Q: What does PET-OMat-S (machine-learned potential) give for monoclinic Pt6W3CrV2 (space group C2/m) (remark: not the ground state)?
A: The θ_D^el is 369.9 K.

Task: estimate the HISS result for tetragonal Ag2MgSiSe4 (space group I-42m).
Answer: θ_D^el 216.0 K

Task: estimate the HISS result for rhombohedral Cd5HgS4Te2 (space group R3).
Answer: θ_D^el 196.2 K

Q: What does HISS+SOC give for Ag4TiTe4 (space group I-42m)?
A: The θ_D^el is 155.4 K.

Task: estimate the DFT-PBEsol result for tetragonal Be2SrPAs (space group I4mm).
Answer: θ_D^el 385.6 K

Task: estimate the DFT-PBEsol result for monoclinic silicon diselenide (SiSe2) (space group Cc).
Answer: θ_D^el 209.4 K

Task: estimate the DFT-PBEsol result for monoclinic ordered Na0.2K0.4Rb0.4F (space group C2/m).
Answer: θ_D^el 280.1 K

Q: What does DFT-PBEsol give for orthorhombic W2NbHfC4 (space group Cmmm)?
A: The θ_D^el is 600.4 K.